vdW-DF3-opt2 predicts that Cd1 Na2 Se4 Si1 (space group I-42m) has an orientationally averaged effective hole mass (harmonic average) of 0.948 m0.

DFT-r2SCAN gives As3 Ga5 N1 P1 (space group Cm) (remark: doubtful: the gap is so narrow that the bands may be inverted) an orientationally averaged effective hole mass (harmonic average) of 0.096 m0.

rev-vdW-DF2 gives S4 Se2 Sn3 (space group Cm) an orientationally averaged effective hole mass (harmonic average) of 0.652 m0 and a SnS2–SnSe2 mixing energy (R-3m endmembers as reference) of 7.593 meV per atom.

MS-PBEl gives Cl6 Cs2 Fe1 Li1 (space group Fm-3m) (remark: not the ground state; doubtful) an orientationally averaged effective hole mass (harmonic average) of 1.287 m0.

PBEsol+D3(BJ) predicts that Ca1 Cl4 Zn1 (space group I41/a) (remark: doubtful) has an orientationally averaged effective hole mass (harmonic average) of 1.566 m0.

r²SCAN+D3(BJ) gives an ultrathin sheet of C1 Cl2 Lu2 (space group R-3m) (2 layers) an orientationally averaged effective hole mass (harmonic average) of 0.784 m0.

DFT-PBEsol predicts that O5 S1 Sn1 (space group C2/c) (remark: doubtful) has an orientationally averaged effective hole mass (harmonic average) of 3.843 m0.

DFT-r2SCAN predicts that a sheet of PdP2S6 (space group C2) (2 layers) has an orientationally averaged effective hole mass (harmonic average) of 0.671 m0.

rVV10 predicts that an ultrathin sheet of silver tetrachloroaurate (space group C2/c) (2 layers) (remark: doubtful) has an orientationally averaged effective hole mass (harmonic average) of 1.345 m0.

DFT (LDA) gives Sb3 Sc1 Se4 Te2 (space group Pm) an orientationally averaged effective hole mass (harmonic average) of 0.210 m0.

DFT-r2SCAN predicts that Ge5 O24 Si1 Zn12 (space group P1) (remark: doubtful) has an orientationally averaged effective hole mass (harmonic average) of 3.271 m0.

r²SCAN+D3(BJ) predicts that a sheet of InSb3S2Te4 (space group P1) (2 layers) has an orientationally averaged effective hole mass (harmonic average) of 0.265 m0.

vdW-DF-cx gives H1 In1 O3 S1 (space group P-1) an orientationally averaged effective hole mass (harmonic average) of 1.927 m0.

optB88-vdW gives an ultrathin sheet of aluminum chloride (space group R-3) (2 layers) (remark: doubtful) an orientationally averaged effective hole mass (harmonic average) of 1.931 m0.

DFT-r2SCAN predicts that Al1 Ga1 In3 P6 Sc1 (space group C2) has an orientationally averaged effective hole mass (harmonic average) of 0.448 m0, a median photon energy hν for optical transitions of 4.273 eV and an In3GaAl2P6–In3GaSc2P6 mixing energy (C222 endmembers as reference) of 1.798 meV per atom.

MS0 gives Li1 Lu1 S2 (space group I41/amd) an orientationally averaged effective hole mass (harmonic average) of 0.577 m0.

DFT-PBEsol gives Br2 Cl1 H1 K4 (space group P2/m) (remark: doubtful) an orientationally averaged effective hole mass (harmonic average) of 4.785 m0.

DFT (LDA) gives SrCaB4C4 (space group I422) an orientationally averaged effective hole mass (harmonic average) of 0.485 m0.

rVV10 predicts that an ultrathin sheet of Ge1 S1 Sn1 Te1 (space group Pm) (2 layers) (remark: doubtful: the gap is so narrow that the bands may be inverted) has an orientationally averaged effective hole mass (harmonic average) of 0.228 m0.

r²SCAN+D3(BJ) predicts that an ultrathin sheet of Hf3 S2 Se8 Zr2 (space group Cm) (1 layer) has an orientationally averaged effective hole mass (harmonic average) of 0.207 m0.

r²SCAN+D3(BJ) gives Al5 Ga1 Te6 (space group Cm) an orientationally averaged effective hole mass (harmonic average) of 0.348 m0, a GH of 15.75 GPa, a polycrystalline Young's modulus (Hill) of 38.93 GPa, a GaTe–AlTe mixing energy (R-3m endmembers as reference) of -4.425 meV per atom and an isotropic Poisson ratio (VRH) of 0.236.

DFT-r2SCAN gives At1 Ba2 Na1 O6 (space group Fm-3m) (remark: doubtful) an orientationally averaged effective hole mass (harmonic average) of 1.668 m0.

DFT-r2SCAN gives Ag3 Au1 K4 S8 Zr2 (space group C2) (remark: doubtful) an orientationally averaged effective hole mass (harmonic average) of 0.794 m0.

DFT-PBEsol gives Ba1 S3 Se3 Ta2 (space group Cm) (remark: doubtful) an orientationally averaged effective hole mass (harmonic average) of 0.396 m0.